Task: estimate the r2SCAN result for tetragonal cesium superoxide.
Answer: mean density of states in a window of roughly ±0.2 eV centred on EF 2.176 states/eV per atom, average electron speed at the Fermi level 0.903 10⁵ m/s, Drude plasma energy ħω_p averaged over directions 1.769 eV, ħω_p,ab 1.353 eV, ħω_p,c 2.393 eV and orientationally averaged ρλ figure of merit 14.50 10⁻¹⁶ Ω m²